First-principles data

formula	space group	functional	remark	mixing enthalpy with respect to P3m1 In2YAlN4 and P3m1 In2YScN4 [meV/atom]
In4Y2ScAlN8	P3m1	PBEsol	doubtful: the cell and its end members may not have kept one structure	4.340